Mg3Y3PtPd2 intermetallic (P31m, no. 157), neutral point defect Mg_Pd, 54-atom cell | HSE06 hybrid DFT | density of electronic states g(E) within roughly 0.4 eV on either side of the Fermi level: 0.601 states/eV per atom
scandium titanium ruthenium silicide Sc2TiRu3Si3 (Cm, no. 8), point defect As_Si (next to 3 Ru, 4 Sc and 2 Ti), 1 in 9 | AM05 | density of electronic states g(E) within roughly 0.4 eV on either side of the Fermi level: 0.449 states/eV per atom
Au2SnBi2 intermetallic (P-1, no. 2), point defect Cd_Au (7-fold site), 1 in 12 | DFT-LDA | density of electronic states g(E) within roughly 0.4 eV on either side of the Fermi level: 0.449 states/eV per atom
ZrPd6Bi intermetallic (P4/mmm, no. 123), neutral point defect Bi_Zr, 32-atom cell | HISS | density of electronic states g(E) within roughly 0.4 eV on either side of the Fermi level: 0.340 states/eV per atom
Pd8AuSn6 (R-3), neutral Pd vacancy (8-fold site), 30-atom cell | r2SCAN meta-GGA | density of electronic states g(E) within roughly 0.4 eV on either side of the Fermi level: 0.385 states/eV per atom
Ti10FeSb5 (C2) | DFT (PBEsol) | density of electronic states g(E) within roughly 0.4 eV on either side of the Fermi level: 1.004 states/eV per atom | spin polarisation near the Fermi level: 2.16 % | highest spin magnetic moment among all atomic sites: 1.177 Bohr magnetons
Pt2Pd4GeSi2 (P1, no. 1), point defect Cu_Pt (3-fold site), 1 in 6 | r2SCAN meta-GGA | density of electronic states g(E) within roughly 0.4 eV on either side of the Fermi level: 0.176 states/eV per atom
NiAs-type SnCu (P63/mmc), As substituting for Cu, 1 in 16 | SOGGA | density of electronic states g(E) within roughly 0.4 eV on either side of the Fermi level: 0.359 states/eV per atom